Crystal	Space group	System	Method	Remark	Result
gas-phase negative ion formation via e⁻ + HfHCl3 → HfCl3 + H⁻	-	-	B2GP-PLYP-D3(BJ)//ωB97X-D3(BJ)	not checked against measurements	thermodynamic threshold energy at 0 K 2.68 eV
non-crystalline Ga-Zn oxide of metal composition Ga:Zn = 1:2	-	Zn atom (neighbours O at 1.95, 2.04, 2.06 and 2.08 Å; nearest metal Zn at 2.92 Å; 4.07 Å from the defect) at an O vacancy holding one H (charge 0; as H on metal; the missing O was bonded to 4 Zn; nearest metals Zn at 1.7 Å, Zn at 2.0 Å, Zn at 2.3 Å, Zn at 2.7 Å and Zn at 3.2 Å)	HSE06 on r2SCAN geometries	a learned potential made the glass; it may ionize in a larger cell; this form is never the stable one in HSE06	s-projected atomic spin population (PAW sphere) 0.003 electrons; p spin population ρp inside the atom's PAW sphere 0.004 electrons; spin-up minus spin-down d occupation in the atom's PAW sphere 0.009 electrons
N2O/Rh(111), clean surface	-	coverage 1.01 per nm², intact	vdW-DF2	the same calculation in r2SCAN+rVV10 missed its lab check; at best metastable, as a reacted form is lower in r2SCAN+rVV10	adsorption energy, defined as E(adsorbate/surface) − E(surface) − E(free adsorbate) -0.02 eV
reduced-density amorphous InGaZnO4 (ρ = 4.75 g cm⁻³)	-	O atom (bonded to 4 Zn at 1.84 to 2.08 Å), defect-free, quenched sample 3	r2SCAN	such values missed their lab check; a learned potential made the glass	¹⁷O quadrupole coupling constant (C_Q) 2.38 MHz; quadrupolar asymmetry 0.82
amorphous In-Ga-Zn oxide (In:Ga:Zn = 1:1:2)	-	Zn atom (neighbours O at 1.83, 1.93 and 2.02 Å; nearest metal Zn at 2.65 Å; 6.43 Å from the defect) at an O vacancy holding one H (charge 0; as H on metal; the missing O was bonded to 1 In, 1 Ga and 2 Zn; nearest metals Zn at 1.9 Å, Ga at 2.0 Å, In at 2.1 Å, Zn at 2.3 Å and Zn at 3.4 Å)	LAK on r2SCAN geometries	a learned potential made the glass; it may ionize in a larger cell; this form is never the stable one in HSE06	s-projected atomic spin population (PAW sphere) 0.003 electrons; p spin population ρp inside the atom's PAW sphere 0.007 electrons; spin-up minus spin-down d occupation in the atom's PAW sphere 0.011 electrons
pristine Mo(110)	-	reaction MoO2Cl2 → MoO2Cl* + Cl* at a full inhibitor layer of (diethylamino)trimethylsilane (bound by SiMe3(NEt2) → C4H10N* + SiC3H9*; 1.3 per nm²), 1.54 nm² cell	rev-vdW-DF2//r2SCAN+rVV10	not checked against measurements; the inhibitors move aside, over an unknown barrier	ΔE_rxn (separated reactants → adsorbed products) -3.91 eV
near-interface V_N in a pseudomorphic Al0.25Ga0.75N/GaN(0001) heterostructure	-	6.2 Å into the GaN from interface 2, the N face, (000-1), of GaN against Al0.25Ga0.75N, at a site bonded to 4 Ga	TASK	one site in one model; the same calculation in HSE06 missed its lab check	U_eff (q = +2) -0.17 eV; U_eff (q = +1) 2.81 eV; U_eff (q = 0) 0.04 eV
gaseous Zn(OMe)2	-	name: dimethoxozinc	PBE0-D3(BJ)//ωB97X-D3(BJ)	not checked against measurements	vertical IE 9.40 eV; adiabatic ionization energy 9.18 eV; adiabatic electron affinity (AEA) 0.46 eV; anion VDE 1.69 eV
organosilicate glass (SiCOH) with one methyl group to three Si (modelled as Si30C10O55H30)	-	one Cl2 molecule	transition-state theory on r2SCAN on r2SCAN+rVV10 geometries	not checked against measurements; the glass is a bond-switching model; uncertain by an order of magnitude or more; a real film may be far more permeable; in some cells a lower path may be missing, or the top is approximate, as no saddle converged	log10 permeability in mol/(m s Pa) at 200 °C (dilute-gas limit, median of 5 cells) -24.9; log10 permeability in mol/(m s Pa) at 400 °C (dilute-gas limit, median of 5 cells) -22.0
4H-silicon carbide	P6_3mc	C_i–F_i center, 4H polytype, charge -2, spin 1/2, about Cs symmetry, nucleus: Si with 5 C at 1.90 to 1.93 Å, 1.93 Å from the atom with the most spin	DD-PBE0 on HSE06 geometries	the isotropic part lacks core polarization	²⁹Si isotropic hyperfine coupling constant 44.4 MHz; axial component b of the ²⁹Si hyperfine tensor (A∥ = a + 2b) -3.21 MHz
aqueous SiH(SiH3)2-H + OH⁻ reaction (Si-H cleavage, Si cluster model)	-	2 further explicit waters, etchant at 1 mol/L, associative path	ωB97M-V/SMD//B3LYP-D4	this method missed its lab check; no saddle was found, so a constrained structure stands in for it	electronic energy of the silicon–hydrogen bond cleavage transition state (TS2) referenced to the infinitely separated reactants 15.3 kJ/mol
bare CoSi2(111), ending in a Si-Co-Si trilayer	-	C atom (in C6H16NSi; bonded to 3 H and C; one of 4 alike) of reacted SiH3(NiPr2) (split into C6H16NSi (on Co and Si) and H (on Co and Si)), coverage 0.91 per nm²	PBEsol ΔSCF on r2SCAN+rVV10 geometries	not checked against measurements; other products may be lower	work-function-corrected C 1s BE shift (adsorbate-free surface Φ added) relative to C bonded to 3 H and C in gas-phase SiH3(NiPr2) -0.77 eV
amorphous SiO2 with 4.1 OH/nm²	-	H2 adsorbed on a full inhibitor layer of pivalic acid (bound by tBuCOOH + OH* → C5H9O2* + H2O; 2.8 per nm²), 1.45 nm² cell	optB88-vdW//r2SCAN+rVV10	r2SCAN+rVV10 missed its lab check on layers' densities and losses; one patch of a glass that a learned potential made; the slab has a lower form	adsorption energy of the intact molecule, negative when bound -0.18 eV
NH3-for-S substitution in a suspended 2H-MoS2 monolayer	-	-	r2SCAN+rVV10 + SOC	such values missed their lab check	transition level ε(2+/+) measured from the VBM -0.69 eV; transition level ε(2+/+) measured down from the CBM 2.42 eV; ε(+2/+1) vs. vacuum -6.81 eV
unsupported 6-cation-layer HfO2 (101) slab cleaved from the tetragonal P42/nmc phase	-	indexed on a 3.6 × 3.6 × 5.2 Å cell, bare, doped with 1 Al for Hf and 1 interstitial H per 45 Å² cell, dopants in the outermost cation layer	r2SCAN+rVV10	not checked against measurements; includes the doped film's leaving its phase	mean effective co-ordination number of aluminum 4.9; mean aluminum bond length ⟨d⟩ 1.869 Å; mean Al Bader charge 2.50 e; shortest Al–H distance 4.38 Å; average change in bond vectors far from the dopants 0.49 Å
interstitially C-doped asymmetric Σ75 52.2° (3 -4 0)/(2 -11 10) GB of CsCl-type RuAl	-	site ranked 1 of 125 from the most stable by a learned potential, 0.75 solute atoms per nm²	LAK + Landauer transport	the same calculation in r2SCAN missed its lab check on pure metals' clean boundaries	ΔRA relative to the clean boundary 0.207 fΩ m²; area-specific resistance 1.62 fΩ m²; mean electron reflection probability for incidence from the (3 -4 0) grain 68.6 %; mean electron reflection probability for incidence from the (2 -11 10) grain 68.8 %; Landauer–Büttiker conductance per unit area 0.4242 ×10¹⁵ S/m²
gaseous TeHF⁺	-	doublet, cation of: fluorohydridotellurium	ωB97X-D3(BJ)	-	R_Te–H 1.664 Å; R_Te–F 1.840 Å; F–Te–H interatomic angle 94 deg
β-silicon nitride	-	O_i–O_i center, charge -2, C1 symmetry, atom: the defect's N, with 1 N and 2 Si as neighbours	r2SCAN	the defect has a further local mode, which wasn't calculated	single-atom spring constant k_max along the stiffest direction with all other atoms clamped 49.1 eV/Å²; self-force constant along the middle principal axis with the rest of the lattice frozen 31.1 eV/Å²; on-site IFC (softest axis, other atoms fixed) 10.2 eV/Å²
bixbyite indium sesquioxide	Ia-3	H_i–O_i center, charge 0, spin 1/2, about C1 symmetry, nucleus: O with 4 In at 2.16 to 2.22 Å, 2.52 Å from the atom with the most spin	DD-PBE0 on HSE06 geometries	this charge is never the stable one	isotropic ¹⁷O HFCC -22.6 MHz; A_dip(¹⁷O) (A∥ = A_iso + 2A_dip) -16.7 MHz; ¹⁷O quadrupolar coupling constant CQ -1.11 MHz; ∫(ρ↑ − ρ↓) dV over the atom's Voronoi cell 0.094 electrons
InGaZnO4 (R3m) with Nb on 6.25% of the Zn sites (7.7×10²⁰ cm⁻³)	-	crystal with Ga and Zn in separate layers, periodic array of neutral dopants, at the undoped r2SCAN lattice, no spin-orbit coupling	r2SCAN	not checked against measurements; dopant states pin the Fermi level, so the carrier count is an estimate	Fermi level relative to the conduction band minimum in the rigid-band model of the undoped host with the same number of electrons 1.238 eV; Fermi-level density of states N(EF) for the same number of electrons in rigid host bands 1.9e+21 per eV per cm³
[Cr(NH3)3(H2O)3]³⁺ dissolved in water	-	octahedral, quartet	ωB97M-V/SMD//B3LYP-D4 with no outer waters	-	E(HOMO) -12.135 eV; LUMO energy level (E_LUMO, potentially a diffuse state) -0.014 eV; implicit solvation energy -1898.3 kJ/mol; dipole moment μ about the centre of mass 1.90 D
antiparallel bilayer of ZrS2 on H-MoTe2 in AbA CbA stacking	-	sites lettered from the bottom, anions in capitals, strained to a common lattice	HSE06-D3(BJ) on r2SCAN+rVV10 geometries	not checked against measurements; sensitive to the layer spacing, which this method didn't relax	ΔE_tot w.r.t. AbA BaC stacking -27.35 meV per unit cell
gas-phase reaction Ge2H6 + HF → GeH3F + GeH4	-	-	transition-state theory on ωB97M-V//PBE0-D3(BJ)	not checked against measurements; the barrier from the reactants' complex may be much higher	base-10 logarithm of the per-molecule reaction rate in s⁻¹ at 200 °C and p(co-reactant) = 100 Pa -15.6; base-10 logarithm of the per-molecule reaction rate in s⁻¹ at 300 °C and p(co-reactant) = 100 Pa -12.2; base-10 logarithm of the per-molecule reaction rate in s⁻¹ at 400 °C and p(co-reactant) = 100 Pa -9.7
amorphous Ga-Zn oxide (Ga:Zn = 1:1)	-	O atom (bonded to 2 Ga and 1 Zn; 2.69 Å from the defect) at an O vacancy (charge +2; the missing O was bonded to 2 Ga and 2 Zn; nearest metals Ga at 2.5 Å, Zn at 2.6 Å, Zn at 3.0 Å, Ga at 3.1 Å and Zn at 3.1 Å)	r2SCAN	not checked against measurements; a learned potential made the glass; without the cell's charged background, about 0.2 eV higher per unit of positive charge; with the core hole its sign may differ	initial-state O 1s core-level binding energy shift relative to the O average in the defect-free film 0.26 eV; ΔEB(O 1s, initial state) with respect to the same site in the defect-free cell 0.32 eV
5-layer stack of WSe2 in AbA BcB AbA BaB CbC stacking	-	sites lettered from the bottom, anions in capitals	r2SCAN+rVV10	not checked against measurements	ΔV (electrostatic potential averaged over atomic sites, layer 2 − layer 1, counted from the bottom) -38.7 mV; electron transfer into layer 2 from the underlying layer 1 1.35 ×10¹² cm⁻²; ΔV (electrostatic potential averaged over atomic sites, layer 3 − layer 2, counted from the bottom) 46.9 mV; electron transfer into layer 3 from the underlying layer 2 -1.46 ×10¹² cm⁻²; ΔV (electrostatic potential averaged over atomic sites, layer 4 − layer 3, counted from the bottom) 0.9 mV; electron transfer into layer 4 from the underlying layer 3 0.03 ×10¹² cm⁻²
non-crystalline In-Zn oxide of metal composition In:Zn = 1:2	-	Zn atom (bonded to 4 O at 1.91 to 2.14 Å), defect-free, quenched sample 2	LAK on r2SCAN geometries	such values missed their lab check; a learned potential made the glass	⁶⁷Zn NMR quadrupolar coupling parameter C_Q 27.1 MHz
the gas-phase reaction VO(OiPr)3 → VO(OH)(OiPr)2 + propene	-	-	r2SCAN-D4//PBE0-D3(BJ)	not checked against measurements	single-step barrier height in enthalpy at 298 K 217.3 kJ/mol
gas-phase ion-pair formation e⁻ + ZnCl(NMe2) → Zn(NMe2)⁺ + Cl⁻ + e⁻	-	-	ωB97M-V//ωB97X-D3(BJ)	not checked against measurements	thermodynamic threshold energy at 0 K 8.30 eV
zinc-blende Ge0.5Si0.5	F-43m	Ir_Si	HSE06	-	d_min(Ir–Ge), q = +1 2.41 Å; displacement of Ir from the lattice site in charge state +1 0.07 Å; d_min(Ir–Ge), q = 0 2.38 Å; displacement of Ir from the lattice site in charge state 0 0.06 Å; d_min(Ir–Ge), q = -1 2.34 Å; displacement of Ir from the lattice site in charge state -1 0.27 Å
CH3C(C)CH2 adsorbed on Al-terminated γ-TiAl(110)	-	-	rev-vdW-DF2	-	q_ads (Bader) -2.01 e; Δφ on adsorption at 1.37 nm² per adsorbate -0.29 eV; highest harmonic wavenumber of the adsorbate 3045 cm-1
aqueous cleavage of the Si-N bond of Si(OH)2-NH in the ring Si(OH)2NH(SiH2NH)3 (a cluster model of silicon nitride) by water	-	3 further explicit waters, in pure water, associative path	r2SCAN-D4/SMD//B3LYP-D4	this method missed its lab check	G_rel of the product complex (25 °C, reference: infinitely separated reactants) -20.4 kJ/mol
interstitial H near the interface of amorphous HfO2 on amorphous InGaZnO4	-	5.6 Å into the amorphous HfO2 from interface 2, bonded to 1 O at charge +1, bonded to 2 Hf at charge -1	HSE06	one site in one model; one charge is only metastable; this method missed its lab check	+1/-1 CTL referenced to the VBM of amorphous InGaZnO4 3.72 eV; separation between the amorphous InGaZnO4 conduction-band edge and the +1/-1 trap level, EC − Et -1.09 eV; +1/-1 CTL referenced to the VBM of amorphous HfO2 3.33 eV; separation between the amorphous HfO2 conduction-band edge and the +1/-1 trap level, EC − Et 2.22 eV